Computed values

Crystal, Symmetry, Case, Theory, Remark, Result
tetragonal copper zinc tin sulfide, I-4, -2% uniaxial deformation along [001], DFT (PBEsol), -, E_strained − E_unstrained 1.286 meV atom⁻¹; applied uniaxial stress (σ > 0 for tension) -1.003 GPa
trigonal Al5GaN6, P31m, "-4.5% uniaxial deformation along [0001], cell otherwise fixed", DFT (PBEsol), -, E_strained − E_unstrained 24.81 meV atom⁻¹; applied uniaxial stress (σ > 0 for tension) -16.28 GPa
Ga5P2As3, Imm2, -2% uniaxial strain along [010], GFN1-xTB (tight binding), -, E_strained − E_unstrained 2.701 meV atom⁻¹; applied uniaxial stress (σ > 0 for tension) -1.903 GPa
wurtzite gallium(III) arsenide, P63mc, "+2% (10-10) biaxial strain, out-of-plane dimension fixed", DFT (PBE), -, E_strained − E_unstrained 8.396 meV atom⁻¹; mean in-plane stress (negative in compression) 2.730 GPa
hexagonal silicon dioxide, P6222, (0001) plane strained biaxially by +2.4%, DFT (PBE), -, E_strained − E_unstrained 7.054 meV atom⁻¹; mean in-plane stress (negative in compression) 3.477 GPa
orthorhombic NbTi3O8, Pmm2, (100) plane strained biaxially by +1.5%, MACE-MPA-0 (machine-learned potential), -, E_strained − E_unstrained 3.907 meV atom⁻¹; mean in-plane stress (negative in compression) 2.279 GPa
YbMg2SbBi, P3m1, -0.75% uniaxial strain along [0001], SevenNet-l3i5 (machine-learned potential), -, E_strained − E_unstrained 0.244 meV atom⁻¹; applied uniaxial stress (σ > 0 for tension) -0.345 GPa
orthorhombic In4GaAs5, Imm2, [010]–[100] shear strain: +0.75%, r2SCAN meta-GGA, -, E_strained − E_unstrained 0.104 meV atom⁻¹; shearing stress 0.159 GPa
PbZrO3, Pnma, +3% uniaxial strain along [010], PET-OMat-S+D3(BJ) (machine-learned potential), -, E_strained − E_unstrained 6.164 meV atom⁻¹; applied uniaxial stress (σ > 0 for tension) 4.647 GPa
tetragonal EuBi3, P4/mmm, (001) plane strained biaxially by -0.75%, r2SCAN meta-GGA, "doubtful: the k-mesh, or the interpolation on it, may be too coarse", E_strained − E_unstrained 0.284 meV atom⁻¹; mean in-plane stress (negative in compression) -0.315 GPa
SnGeSi, P-3m1, -0.75% uniaxial strain along [11-20], GFN1-xTB (tight binding), -, E_strained − E_unstrained 0.352 meV atom⁻¹; applied uniaxial stress (σ > 0 for tension) -0.544 GPa
tetragonal TiNiCuAl, P4mm, (001) plane strained biaxially by -1.2%, MACE-MPA-0 (machine-learned potential), -, E_strained − E_unstrained 1.506 meV atom⁻¹; mean in-plane stress (negative in compression) -1.544 GPa